Pd2Ge(101) (space group I4/mmm), d_slab = 13.3 Å | r²SCAN | electron work function 4.52 eV
Zr5Mo (space group P4/mmm), (110) surface, 7.0 Å film | HSE | electron work function 4.12 eV